Simulation summary

CCSD(T)//ωB97X-D3(BJ) predicts that the gas-phase dissociative ionization e⁻ + HCS → CH + S⁺ + 2 e⁻ (remark: not checked against measurements) has a 0 K thermochemical threshold energy of 16.18 eV. r²SCAN-D4//ωB97X-D3(BJ) gives the gas-phase dissociative electron attachment e⁻ + SiCl2(NMe2) → SiCl2 + NMe2⁻ (remark: not checked against measurements) a 0 K thermochemical threshold energy of 1.93 eV. r²SCAN-D4//ωB97X-D3(BJ) predicts that the gas-phase dissociative ionization e⁻ + CF2CFCF2 → CF2=C=CF2 + F⁺ + 2 e⁻ (parent molecule: pentafluoroallyl radical) (remark: not checked against measurements) has a 0 K thermochemical threshold energy of 20.45 eV. ωB97M-V//ωB97X-D3(BJ) predicts that the dissociation of an isolated NiCl₂(AsH₃) molecule into NiCl(AsH₃) and Cl⁻ upon capture of a free electron (remark: not checked against measurements) has a 0 K thermochemical threshold energy of -0.62 eV. r²SCAN-D4//ωB97X-D3(BJ) predicts that the gas-phase dissociative ionization e⁻ + CH2FCF2 → CH2=CF2 + F⁺ + 2 e⁻ (parent molecule: 1,1,2-trifluoroethyl radical) (remark: not checked against measurements) has a 0 K thermochemical threshold energy of 19.69 eV. PBE0-D3(BJ)//ωB97X-D3(BJ) predicts that the gas-phase dissociative ionization e⁻ + GeF4(NMe3) → GeF4 + NMe3⁺ + 2 e⁻ (remark: not checked against measurements) has a 0 K thermochemical threshold energy of 8.49 eV. ωB97M-V//ωB97X-D3(BJ) gives the RuO₂⁺ + F + 2e⁻ channel in electron ionization of gaseous RuO₂F (remark: not checked against measurements) a 0 K thermochemical threshold energy of 13.93 eV. ωB97M-V//ωB97X-D3(BJ) gives the gas-phase dissociative ionization e⁻ + Zr(CH2Ph)Cl3 → ZrCl3 + CH2Ph⁺ + 2 e⁻ (remark: not checked against measurements) a 0 K thermochemical threshold energy of 9.87 eV. r²SCAN-D4//ωB97X-D3(BJ) predicts that the gas-phase dissociative ionization e⁻ + AlMeCl → AlMe + Cl⁺ + 2 e⁻ (remark: not checked against measurements) has a 0 K thermochemical threshold energy of 16.97 eV. CCSD(T)//ωB97X-D3(BJ) gives the dipolar dissociation (DD) channel e⁻ + Nb(O)H₂ → H⁻ + [Nb(O)H]⁺ + e⁻ (gas phase) (remark: not checked against measurements; some of this molecule's thresholds have a large triples correction) a 0 K thermochemical threshold energy of 9.75 eV. PBE0-D3(BJ)//ωB97X-D3(BJ) gives the process MnO₂Cl(g) + e⁻ → MnOCl(g) + O⁺(g) + 2e⁻ (remark: not checked against measurements; a ground state's spin is unsure) a 0 K thermochemical threshold energy of 17.12 eV. PBE0-D3(BJ)//ωB97X-D3(BJ) predicts that the gas-phase ion-pair formation e⁻ + Me2CO → CH3CO⁺ + CH3⁻ + e⁻ (parent molecule: acetone) (remark: not checked against measurements) has a 0 K thermochemical threshold energy of 10.65 eV. PBE0-D3(BJ)//ωB97X-D3(BJ) gives the gas-phase dissociative electron attachment e⁻ + SnCl4(NHMe2) → SnCl3(NHMe2) + Cl⁻ (remark: not checked against measurements) a 0 K thermochemical threshold energy of -0.23 eV. ωB97M-V//ωB97X-D3(BJ) predicts that the gas-phase dissociative electron attachment e⁻ + CFCl2Br → CCl2Br⁻ + F (remark: not checked against measurements) has a 0 K thermochemical threshold energy of 2.42 eV. ωB97M-V//ωB97X-D3(BJ) gives gas-phase dissociative attachment (e + Co(SiH₃)(CO) → SiH₃ + Co(CO)⁻) (remark: not checked against measurements; unsure, as CCSD(T) disagrees; spin-contaminated) a 0 K thermochemical threshold energy of 2.19 eV. PBE0-D3(BJ)//ωB97X-D3(BJ) predicts that the gas-phase dissociative electron attachment e⁻ + Si(tBu)F3 → Si(tBu)F2 + F⁻ (remark: not checked against measurements) has a 0 K thermochemical threshold energy of 3.51 eV. PBE0-D3(BJ)//ωB97X-D3(BJ) gives the gas-phase dissociative ionization e⁻ + BH2(OiPr) → BH2 + OiPr⁺ (rearranged) + 2 e⁻ (remark: not checked against measurements) a 0 K thermochemical threshold energy of 11.53 eV. CCSD(T)//ωB97X-D3(BJ) predicts that the gas-phase dissociative ionization e⁻ + ZnH(SiMe3) → ZnH⁺ + SiMe3 + 2 e⁻ (remark: not checked against measurements) has a 0 K thermochemical threshold energy of 10.82 eV. B2GP-PLYP-D3(BJ)//ωB97X-D3(BJ) predicts that dissociative ionization of gaseous Sn(NH₂)₄ to Sn(NH₂)₃⁺ + NH₂ + 2e⁻ by electron impact (remark: not checked against measurements; a structure keeps a stray imaginary mode) has a 0 K thermochemical threshold energy of 9.67 eV. PBE0-D3(BJ)//ωB97X-D3(BJ) gives the gas-phase dissociative electron attachment e⁻ + TeH(NHMe) → Te(NHMe) + H⁻ (remark: not checked against measurements) a 0 K thermochemical threshold energy of 1.88 eV. ωB97M-V//ωB97X-D3(BJ) gives the gas-phase dissociative ionization e⁻ + InH2(NMe2) → InH(NMe2)⁺ + H + 2 e⁻ (remark: not checked against measurements) a 0 K thermochemical threshold energy of 9.56 eV. PBE0-D3(BJ)//ωB97X-D3(BJ) gives the electron-induced cleavage of a free LaH₂(OH) molecule into neutral LaH₂, the OH⁺ fragment ion and 2 outgoing electrons (remark: not checked against measurements) a 0 K thermochemical threshold energy of 18.21 eV. PBE0-D3(BJ)//ωB97X-D3(BJ) gives the CuH⁺ + F + 2e⁻ channel in electron ionization of gaseous CuHF (remark: not checked against measurements) a 0 K thermochemical threshold energy of 12.69 eV. B2GP-PLYP-D3(BJ)//ωB97X-D3(BJ) gives the gas-phase ion-pair formation e⁻ + OMCTS → C8H23O4Si4⁺ (SMILES [CH2][Si]1(C)O[Si](C)(C)O[Si](C)(C)O[Si](C)(C)O1) (rearranged) + H⁻ + e⁻ (parent molecule: octamethylcyclotetrasiloxane) (remark: not checked against measurements) a 0 K thermochemical threshold energy of 9.03 eV.